| crystal | symmetry | method | computed Eg (direct) [eV] |
|---|---|---|---|
| C6H20CoN2O12 | P-1 | HSE06 | 4.86 |